{"compound": "Al3PAs2", "space_group": "P3m1", "method": "DFT-LDA", "harmonic average of the effective mass of holes over crystal directions [mₑ]": 0.273, "G_VRH [GPa]": 44.90, "VRH Young's modulus [GPa]": 113.2, "C11 [GPa]": 147.4, "C12 [GPa]": 49.23}
{"compound": "YSc2InN4", "space_group": "P4/mmm", "method": "DFT (PBE)", "C13 [GPa]": 113.5, "C33 [GPa]": 316.2, "C44 [GPa]": 120.4, "νH": 0.230, "longitudinal acoustic velocity (polycrystalline average) [km s⁻¹]": 7.614, "polycrystalline transverse sound velocity [km s⁻¹]": 4.510}
{"compound": "ordered Mg0.5Zn0.5WO4", "space_group": "P2", "method": "DFT (PBE)", "calculated electronic band gap [eV]": 3.0}
{"compound": "PbHgSSe", "space_group": "P3m1", "method": "DFT (PBE)", "calculated electronic band gap [eV]": 0.4}
{"compound": "GaSc5N6", "space_group": "Amm2", "method": "r2SCAN meta-GGA", "a-axis length [Å]": 4.498, "cell length b [Å]": 3.643, "lattice constant c [Å]": 19.18, "ρ [g/cm3]": 4.001, "average nearest-neighbor distance ⟨dNN⟩ [Å]": 2.093, "shortest Sc–neighbor distance in the first coordination shell [Å]": 2.065}
{"compound": "Ba2ScTaO6", "space_group": "P4/mmm", "system": "-2.4% biaxial strain in the (001) plane", "method": "DFT (PBE)", "energy relative to the unstrained structure [meV/atom]": 19.21, "direction-averaged in-plane stress σip (positive for tension) [GPa]": -9.148}
{"compound": "brookite titania", "space_group": "Pbca", "system": "-1% strain applied along the [010] axis", "method": "Buckingham (force field)", "energy relative to the unstrained structure [meV/atom]": 0.396, "σ_uniaxial (tensile > 0) [GPa]": -1.131}
{"compound": "MnP-type platinum monogermanide", "space_group": "Pnma", "system": "ε_biax = +0.5% in the (001) plane", "method": "SevenNet-0 (machine-learned potential)", "energy relative to the unstrained structure [meV/atom]": 0.251, "direction-averaged in-plane stress σip (positive for tension) [GPa]": 0.496}
{"compound": "AlB3N2As2", "space_group": "Pmm2", "method": "rVV10", "ΔHf [eV atom⁻¹]": 0.0}
{"compound": "PbGeO2", "space_group": "Cm", "method": "DFT-LDA", "volume per atom [A^3/atom]": 16}
{"compound": "CdHg2S3", "space_group": "Cm", "system": "ε_biax = -2% in the (100) plane", "method": "PET-MAD-S 1.6+D3(BJ) (machine-learned potential)", "volume per atom [A^3/atom]": 25}
{"compound": "Fe4Co", "space_group": "Fmmm", "method": "DFT-LDA", "remark": "doubtful: it includes the strain energy of another functional's geometry", "ΔHf [eV atom⁻¹]": 0.0}
{"compound": "Ti4AlSi3", "space_group": "Pm", "method": "LAK", "density of states within about 0.2 eV of the Fermi energy [states/eV per atom]": 0.496}
{"compound": "Ba2PbTiO6", "space_group": "Fm-3m", "method": "r²SCAN+rVV10", "bulk modulus B [GPa]": 156}
{"compound": "SnSi5C6", "space_group": "Cm", "system": "ε_biax = -1.2% in the (001) plane", "method": "DFT (PBEsol)", "calculated electronic band gap [eV]": 1.8}
{"compound": "Ir2Pt3PdSi3", "space_group": "Amm2", "method": "DFT (PBEsol)", "volume per atom [A^3/atom]": 14}